DFT results

## AuMgPd2 [P4/mmm, tetragonal]
PET-OMat-S (machine-learned potential) results
elastic constant C44: 65.30 GPa
Poisson's ratio (Hill average): 0.356
longitudinal speed of sound in a polycrystal: 3.936 km/s
transverse speed of sound in a polycrystal: 1.860 km/s
elastic Debye temperature: 246.0 K

## F6LiRbZn [P312, trigonal]
DFT-PBEsol results
elastic constant C44: 12.64 GPa
Poisson's ratio (Hill average): 0.351
longitudinal speed of sound in a polycrystal: 3.458 km/s
transverse speed of sound in a polycrystal: 1.658 km/s
elastic Debye temperature: 222.8 K

## CsRbHgO2 [I4mm]
SevenNet-l3i5+D3(BJ) (machine-learned potential) results
elastic constant C44: 7.74 GPa
Poisson's ratio (Hill average): 0.318
longitudinal speed of sound in a polycrystal: 2.586 km/s
transverse speed of sound in a polycrystal: 1.335 km/s
elastic Debye temperature: 148.8 K

## ordered Sn0.8Ge0.2Se [I4, tetragonal]
DFT-PBEsol results
elastic constant C44: 8.26 GPa
Poisson's ratio (Hill average): 0.294

## GeRhV [F-43m, cubic]
DFT-PBEsol results
elastic constant C44: 77.97 GPa
Poisson's ratio (Hill average): 0.351
longitudinal speed of sound in a polycrystal: 5.822 km/s
transverse speed of sound in a polycrystal: 2.791 km/s
elastic Debye temperature: 373.5 K

## Fe3Mn4Ni [P4/mmm, tetragonal]
MACE-MPA-0 (machine-learned potential) results
elastic constant C44: 137.2 GPa
Poisson's ratio (Hill average): 0.241
longitudinal speed of sound in a polycrystal: 5.308 km/s
transverse speed of sound in a polycrystal: 3.099 km/s
elastic Debye temperature: 451.7 K

## Mo6Ta [R-3m, rhombohedral]
PET-OMat-S (machine-learned potential) results
elastic constant C44: 119.0 GPa
Poisson's ratio (Hill average): 0.312
longitudinal speed of sound in a polycrystal: 5.843 km/s
transverse speed of sound in a polycrystal: 3.056 km/s
elastic Debye temperature: 403.1 K

## AuIn2IrMg4 [P-6m2, hexagonal]
MACE-MPA-0 (machine-learned potential) results
elastic constant C44: 26.07 GPa
Poisson's ratio (Hill average): 0.351
longitudinal speed of sound in a polycrystal: 3.754 km/s
transverse speed of sound in a polycrystal: 1.797 km/s
elastic Debye temperature: 219.9 K

## CaIr2Ti [P4/mmm, tetragonal]
MACE-MPA-0 (machine-learned potential) results
elastic constant C44: 42.82 GPa
Poisson's ratio (Hill average): 0.337
longitudinal speed of sound in a polycrystal: 4.353 km/s
transverse speed of sound in a polycrystal: 2.159 km/s
elastic Debye temperature: 277.3 K

## AgBTe2 [I-42d, tetragonal]
SevenNet-l3i5 (machine-learned potential) results
elastic constant C44: 19.00 GPa
highest zone-centre vibration of the computed cell: 397.0 cm⁻¹
Poisson's ratio (Hill average): 0.331
longitudinal speed of sound in a polycrystal: 3.161 km/s
transverse speed of sound in a polycrystal: 1.588 km/s
elastic Debye temperature: 180.7 K

## MoPt3Zn2 [P4/mmm, tetragonal]
PET-OMat-S (machine-learned potential) results
elastic constant C44: 81.51 GPa
Poisson's ratio (Hill average): 0.326
longitudinal speed of sound in a polycrystal: 4.412 km/s
transverse speed of sound in a polycrystal: 2.243 km/s
elastic Debye temperature: 304.1 K

## AlBGaP3 [P3m1, trigonal]
MACE-MPA-0 (machine-learned potential) results
elastic constant C44: 40.29 GPa
Poisson's ratio (Hill average): 0.294
Vickers hardness (empirical estimate): 6.451 GPa
longitudinal speed of sound in a polycrystal: 6.851 km/s
transverse speed of sound in a polycrystal: 3.700 km/s
elastic Debye temperature: 471.1 K

## Al3As5In3P [P3m1, trigonal]
MACE-MPA-0 (machine-learned potential) results
elastic constant C44: 23.41 GPa
Poisson's ratio (Hill average): 0.311
Vickers hardness (empirical estimate): 4.205 GPa
longitudinal speed of sound in a polycrystal: 4.780 km/s
transverse speed of sound in a polycrystal: 2.502 km/s
elastic Debye temperature: 281.8 K

## Ta2TiW2 [I4mm, tetragonal]
MACE-MPA-0 (machine-learned potential) results
elastic constant C44: 47.04 GPa
Poisson's ratio (Hill average): 0.354
longitudinal speed of sound in a polycrystal: 4.290 km/s
transverse speed of sound in a polycrystal: 2.037 km/s
elastic Debye temperature: 265.5 K

## C2NbV2 [R-3m, rhombohedral]
PET-MAD-S 1.6 (machine-learned potential) results
elastic constant C44: 91.28 GPa
Poisson's ratio (Hill average): 0.243
longitudinal speed of sound in a polycrystal: 7.699 km/s
transverse speed of sound in a polycrystal: 4.484 km/s
elastic Debye temperature: 663.1 K

## Bi2O2Te [Fmmm, orthorhombic]
PET-OMAD-S (machine-learned potential) results
elastic constant C44: 27.21 GPa
highest zone-centre vibration of the computed cell: 421.0 cm⁻¹
Poisson's ratio (Hill average): 0.302
longitudinal speed of sound in a polycrystal: 3.609 km/s
transverse speed of sound in a polycrystal: 1.922 km/s
elastic Debye temperature: 236.2 K

## TlAsTe2 [R3m]
PET-OMAD-S (machine-learned potential) results
elastic constant C44: 24.17 GPa
Poisson's ratio (Hill average): 0.317
longitudinal speed of sound in a polycrystal: 2.749 km/s
transverse speed of sound in a polycrystal: 1.424 km/s
elastic Debye temperature: 153.6 K

## Ga2GeTe [I-42d, tetragonal]
DFT-PBEsol results
elastic constant C44: 38.10 GPa
highest zone-centre vibration of the computed cell: 286.8 cm⁻¹
Poisson's ratio (Hill average): 0.255
longitudinal speed of sound in a polycrystal: 4.135 km/s
transverse speed of sound in a polycrystal: 2.372 km/s
elastic Debye temperature: 263.9 K

## Al2InN4Y [I-4, tetragonal]
PET-OMAD-S+D3(BJ) (machine-learned potential) results
elastic constant C44: 87.71 GPa
Poisson's ratio (Hill average): 0.344
longitudinal speed of sound in a polycrystal: 6.827 km/s
transverse speed of sound in a polycrystal: 3.331 km/s
elastic Debye temperature: 474.6 K

## Au2Pt3 [P-3m1, trigonal]
EAM (force field) results
elastic constant C44: 44.00 GPa
Poisson's ratio (Hill average): 0.392
longitudinal speed of sound in a polycrystal: 3.547 km/s
transverse speed of sound in a polycrystal: 1.495 km/s
elastic Debye temperature: 197.1 K

## TiNb3C3 [R3m]
MACE-MPA-0 (machine-learned potential) results
remark: doubtful: the cell is unstable against strain in DFT
elastic constant C44: 9.43 GPa
Poisson's ratio (Hill average): 0.389

## ordered GeTe0.75Se0.25 [R3m, rhombohedral]
DFT (LDA) results
elastic constant C44: 49.38 GPa
highest zone-centre vibration of the computed cell: 151.5 cm⁻¹
energy of mixing from GeTe and GeSe in the R3m structure: 16.99 meV/atom
Poisson's ratio (Hill average): 0.209
longitudinal speed of sound in a polycrystal: 3.888 km/s
transverse speed of sound in a polycrystal: 2.357 km/s

## GaIr2Zn [P4/mmm, tetragonal]
SevenNet-0 (machine-learned potential) results
elastic constant C44: 57.00 GPa
Poisson's ratio (Hill average): 0.421
longitudinal speed of sound in a polycrystal: 4.245 km/s
transverse speed of sound in a polycrystal: 1.568 km/s
elastic Debye temperature: 218.8 K

## AlAuScZn [F-43m, cubic]
hybrid DFT (HSE06) results
elastic constant C44: 58.57 GPa
Poisson's ratio (Hill average): 0.346
longitudinal speed of sound in a polycrystal: 4.376 km/s
transverse speed of sound in a polycrystal: 2.123 km/s
elastic Debye temperature: 276.0 K

## Au2BaGaMg [I-4m2, tetragonal]
PET-OMat-S (machine-learned potential) results
elastic constant C44: 21.88 GPa
Poisson's ratio (Hill average): 0.360
longitudinal speed of sound in a polycrystal: 2.863 km/s
transverse speed of sound in a polycrystal: 1.338 km/s
elastic Debye temperature: 153.9 K

## Zr2Ti2PbAs [I4mm]
MACE-MPA-0 (machine-learned potential) results
elastic constant C44: 62.84 GPa
Poisson's ratio (Hill average): 0.312
longitudinal speed of sound in a polycrystal: 4.970 km/s
transverse speed of sound in a polycrystal: 2.597 km/s
elastic Debye temperature: 320.3 K

## TaW7 [P4/mmm, tetragonal]
MACE-MPA-0 (machine-learned potential) results
elastic constant C44: 127.2 GPa
Poisson's ratio (Hill average): 0.325
longitudinal speed of sound in a polycrystal: 5.406 km/s
transverse speed of sound in a polycrystal: 2.752 km/s
elastic Debye temperature: 362.4 K

## PbS2Zn [R-3m, rhombohedral]
PET-OMat-S (machine-learned potential) results
elastic constant C44: 22.51 GPa
Poisson's ratio (Hill average): 0.427
longitudinal speed of sound in a polycrystal: 3.411 km/s
transverse speed of sound in a polycrystal: 1.218 km/s
elastic Debye temperature: 148.3 K

## Cd3Mg2Se3Te2 [R3m, rhombohedral]
SevenNet-0 (machine-learned potential) results
elastic constant C44: 10.95 GPa
Poisson's ratio (Hill average): 0.358
longitudinal speed of sound in a polycrystal: 3.500 km/s
transverse speed of sound in a polycrystal: 1.647 km/s
elastic Debye temperature: 175.2 K

## YScIn2N4 [P4/mmm]
DFT-PBEsol results
elastic constant C44: 117.5 GPa
Poisson's ratio (Hill average): 0.237
longitudinal speed of sound in a polycrystal: 6.947 km/s
transverse speed of sound in a polycrystal: 4.077 km/s
elastic Debye temperature: 575.9 K

## Cs4Sb2Zn [R-3m, rhombohedral]
PET-OMAD-S (machine-learned potential) results
elastic constant C44: 5.72 GPa
Poisson's ratio (Hill average): 0.238
longitudinal speed of sound in a polycrystal: 2.317 km/s
transverse speed of sound in a polycrystal: 1.359 km/s
elastic Debye temperature: 121.4 K

## ordered Ga0.2Al0.8N [I-4, tetragonal]
PET-MAD-S 1.6 (machine-learned potential) results
elastic constant C44: 186.0 GPa
Poisson's ratio (Hill average): 0.230
Vickers hardness (empirical estimate): 19.31 GPa
longitudinal speed of sound in a polycrystal: 9.706 km/s
transverse speed of sound in a polycrystal: 5.748 km/s
elastic Debye temperature: 862.2 K